DFT results

Crystal & Space group & Functional & Result \\
\hline
Al3CrTi4 & P4/mmm, #123 & r2SCAN & elastic constant C11 191 GPa; elastic constant C12 88.1 GPa; elastic constant C13 109 GPa; elastic constant C33 134 GPa; elastic constant C44 94.9 GPa; elastic constant C66 79.7 GPa \\
CoPt6Zn & P4/mmm & r2SCAN & ⟨q_Bader⟩(Co) 0.80 e; ⟨q_Bader⟩(Pt) -0.27 e; ⟨q_Bader⟩(Zn) 0.80 e \\
CsRbSe5 & Cm & r2SCAN+rVV10 shifted to the HSE06 gap & theoretical absorption threshold measured from the band-gap energy 0.12 eV; photon energy at which the direct absorption coefficient reaches 10 μm⁻¹ 2.03 eV; optical absorption coefficient for vertical transitions at a wavelength of 589 nm 13 per μm; η_max of an ideal 0.5 μm thick solar cell (direct transitions only) 25.6 % \\
MnFe3Sn2P6O24 & R3, #146 & r2SCAN+U & atomic volume 12.3 Å³/atom \\